manganese gold sulfide Mn2AuS4 (space group Fd-3m, #227), substitutional bismuth on the gold site (BiAu), 1 of 4 replaced by MS-B86bl (remark: doubtful: it includes the strain energy of another functional's geometry) -> substitution energy 1.24 eV
yttrium ruthenium iron silicide Y2RuFeSi2 (space group P-4m2, #115), substitutional gallium on the silicon site (GaSi), 1 of 8 replaced by GGA-PBEsol -> substitution energy 1.06 eV
Ga5Al3Sb8 (space group Cm), Sn substituting for Sb (site 2 of 8), 1 in 24 by PET-MAD-S 1.6+D3(BJ) (machine-learned potential) -> substitution energy 0.75 eV
W2OF8 (space group C2/m, #12), substitutional niobium on the tungsten site (NbW), 1 of 6 replaced by r2SCAN-L (remark: doubtful: it includes the strain energy of another functional's geometry) -> substitution energy -3.22 eV
magnesium tantalum nitride Mg2TaN3 (space group C2/m, #12), substitutional molybdenum on the tantalum site (MoTa), 1 of 6 replaced by GGA-PBEsol -> substitution energy 2.86 eV
La-Zn-Ga-Al compound La2Zn4GaAl3 (space group C222, #21), substitutional yttrium on the lanthanum site (YLa), 1 of 6 replaced by r²SCAN -> substitution energy 0.35 eV
In7P2As4Sb (space group Cm), Ga substituting for In (site 7 of 7), 1 in 21 by DFT-LDA (remark: doubtful: it includes the strain energy of another functional's geometry) -> substitution energy -0.14 eV
MgYAu4Zn2 (space group R-3m), Lu substituting for Y, 1 in 4 by GGA-PBEsol -> substitution energy 0.18 eV